First-principles data

We ran PBEsol on an atomically thin sheet of tungsten telluride WTe2 (+0.8% uniaxial strain in its plane, at right angles to a shortest lattice vector) and found that its mean NN distance is 2.708 Å, its geometric thickness (center to center of the outermost atoms) is 3.612 Å, its shortest W–neighbor distance in the first coordination shell is 2.708 Å, its maximum first-shell bond length around tungsten is 2.714 Å and its transverse in-plane strain ε_trans is -0.114 %. When intermetallic Mo2Pt3Pd (space group Pmm2) (+2% biaxial strain in the (001) plane, other dimensions held) is calculated with PBEsol, the mean NN distance is 2.720 Å, the shortest Pt–neighbor distance in the first coordination shell is 2.693 Å and the maximum first-shell bond length around platinum is 2.837 Å.